DFT results

HSE06@PBE predicts that a (112̄0)-oriented Al₂PAs surface (#156) (9.9 Å thin film) has a calculated minimum direct band gap of 2.531 eV.
PBE0@PBE predicts that the (11-20) surface of InAl2N3 (P3m1) (9.8 Å film) has a calculated minimum direct band gap of 2.855 eV.
r2SCAN gives the (10-10) surface of wurtzite MgO (P63mc) (8.6 Å film) a calculated minimum direct band gap of 3.607 eV. Measurements on bulk MgO (rocksalt, Fm-3m) find a band gap of 7.5 eV (approximate value).
revPBE gives a (110)-oriented B1 lead telluride surface (11.4 Å thin film) a calculated minimum direct band gap of 0.492 eV. As measured, bulk PbTe (rocksalt, Fm-3m) has a smallest direct gap of 0.32 eV (300 K, direct).